Calculated properties

| crystal | symmetry | case | theory | remark | result |
|---|---|---|---|---|---|
| hydroxylated MgO(111), with 13.1 bridging OH per nm² | - | band of the Mo-O stretch of O bonded to three Mg and Mo (mixed with the skeletal bend at Mg bonded to six O; one mode per cell) at the reacting site after the step O-H* + MoO2Cl2 → O-MoO2Cl* + HCl, cell area 0.9 nm² | rev-vdW-DF2 | such values missed their lab check in r2SCAN+rVV10; the product may have lower forms | vibrational frequency in the harmonic approximation 743 cm^-1 |
| otherwise H-passivated Si(001)-(2×1) surface | - | band of the Si-C stretch of CH bonded to C and Si (mixed with the motion of the slab's own bonds; 2 modes per cell) at the reacting site after the step C2H2(g) → C2H2* (at the two atoms of one dimer (bare Si and bare Si)), cell area 2.4 nm² | rev-vdW-DF2 | the product may have lower forms | harmonic freq. (intensity-weighted avg.) 688 cm^-1 |
| a-SiO₂ with 4.1 surface OH sites per nm² | - | band of the Si-O stretch of OH bonded to Si (mixed with the motion of the slab's own bonds; bend of OH bonded to Si; the higher in wavenumber of 2 such; 2 modes per cell) at the reacting site before the step O-H* + O-SiMe2(NMe2)* → (O)2SiMe2* + HNMe2 (earlier: SiMe2(NMe2)2 binds at O-H and loses NMe2 as HNMe2), cell area 1.5 nm² | r2SCAN+rVV10 | such values missed their lab check in r2SCAN+rVV10; one small patch, and a learned potential made the glass | harmonic freq. (intensity-weighted avg.) 994 cm^-1; harmonic frequency with H replaced by D 1000 cm^-1 |
| corundum (Al₂O₃) | - | Hᵢ-Y_{Al} complex, charge -1, C3 symmetry, local vibrational mode: the highest of 2, an asymmetric Al-H-Y stretch | RPBE at r2SCAN's lattice | rough, as the stretch pulls hard on its neighbours | vibrational frequency in the harmonic approximation 2442 cm^-1 |
| m-HfO₂ | - | Hᵢ-Si_{Hf} complex, charge -1, C1 symmetry, local vibrational mode: the highest of 6, mainly a stretch of Si-H | RPBE at r2SCAN's lattice | - | vibrational frequency in the harmonic approximation 2700 cm^-1 |
| beta-Si3N4 | P63/m | P on Si's site next to a vacancy of Si, charge -3, Cs symmetry, local vibrational mode: the 2nd highest of 3 found about its light atoms, mostly of atoms other than the defect's P, in a phonon gap | PBEsol at r2SCAN's lattice | its lab check passed, but had no case like this; further local modes may be missing | vibrational frequency in the harmonic approximation 789 cm^-1 |
| beta-Ga₂O₃ | C2/m, no. 12 | Cl_{O}-Be_{Ga} complex, charge 0, at a 4-fold site of Ga and a 3-fold site of O, Cs symmetry, local vibrational mode: the highest of 2 | HSE06 at r2SCAN's lattice | its lab check passed, but had no case like this | vibrational frequency in the harmonic approximation 872 cm^-1 |
| clean Si0.75Ge0.25(001)-2×1 | - | band of the Si-H stretch of SiH bonded to Ge and two Si (one mode per cell) at the reacting site after the step Si2H6(g) → Si2H5* + H* (at the two atoms of one dimer (bare Si and bare Si)), 2.4 nm² cell | PBEsol | the product may have lower forms | vibrational frequency in the harmonic approximation 2083 cm^-1 |
| H-saturated Si₀.₅Ge₀.₅(100)-(2×1) with one H per dimerized surface atom | - | band of the bend of GeH bonded to Ge and two Si (2 modes per cell) at the reacting site after the step Si-H* + MoO2Cl2 → Si-MoO2Cl* + HCl, cell area 1.2 nm² | r2SCAN+rVV10 | one random arrangement of the alloy; the product may have lower forms | harmonic freq. (intensity-weighted avg.) 566 cm^-1; harmonic frequency with H replaced by D 403 cm^-1 |
| baddeleyite (ZrO₂) | - | Hᵢ-C_{O} complex, charge +1, at a 3-fold site of O, C1 symmetry, local vibrational mode: the 3rd highest of 3, mainly a stretch of O-C | PBEsol at r2SCAN's lattice | its lab check passed, but had no case like this | vibrational frequency in the harmonic approximation 891 cm^-1 |
| clean GaN(10-10) | - | band of the Ga-O stretch of OH bonded to Ga (one mode per cell) at the reacting site after the step H2O(g) → OH* + H* (at two bonded surface atoms (bare Ga and bare N)), 1.3 nm² cell | r2SCAN+rVV10 | the product may have lower forms | vibrational frequency in the harmonic approximation 663 cm^-1; harmonic frequency with H replaced by D 676 cm^-1 |
| dimerized Ge(100) slab (2×1 reconstruction, one terminal H per dimer atom) | - | gain peak (mostly the rock of CH3 bonded to N) in the infrared difference spectrum (after less before, reacting groups only, field normal to the surface, 20 cm-1 line width) of the step Ge-H* + SiMe3(NMe2) → Ge-NMe2* + SiHMe3, cell area 1.3 nm² | r2SCAN+rVV10 | the product may have lower forms | vibrational frequency in the harmonic approximation 1149 cm^-1 |
| otherwise H-covered 3C-SiC(001)-2×1 | - | band of the bend of CH bonded to C and Si (the higher in wavenumber of 2 such; one mode per cell) at the reacting site after the step C2H2(g) → C2H2* (at the two atoms of one dimer (bare Si and bare Si)), cell area 1.5 nm² | PBEsol | the product may have lower forms | vibrational frequency in the harmonic approximation 1210 cm^-1 |
| gaseous InH2 | - | name: indium dihydride | ωB97X-D3(BJ) | - | harmonic frequency 1 of 3 (lowest to highest) 626 cm^-1; harmonic frequency 2 of 3 (lowest to highest) 1689 cm^-1; harmonic frequency 3 of 3 (lowest to highest) 1731 cm^-1 |